Computed values

* inverse spinel Zn2SnO4 (Imma), start: r²SCAN: GW (G0W0@r2SCAN) computed VBM–CBM gap 3.26 eV
* Tb3InC (Pm-3m): DFT-r2SCAN shear elastic modulus 67 GPa, Young's modulus E 158 GPa
* BaCd2V2O8 (P-3): r2SCAN+U shear elastic modulus 13 GPa, Young's modulus E 37 GPa
* scheelite-type LuVO4: DFT-r2SCAN density 7.09 g/cm^3, energy relative to competing phases 21 meV atom⁻¹, cohesive energy (E_coh) 6.62 eV atom⁻¹; vs expt.: LuVO4 (zircon type, I41/amd): density = 6.23 g/cm³
* chalcostibite-type CuSbSe2: r2SCAN+D4 incompressibility 47 GPa
* CaCd23Be6Se30 (P1): HSEsol E_form -0.79 eV atom⁻¹
* SrIn3 (P63/mmc): r2SCAN+rVV10 E_form -0.43 eV atom⁻¹
* La4PdO8(110) (Cmmm): r2SCAN+U+rVV10 surface energy σ 0.96 J m⁻²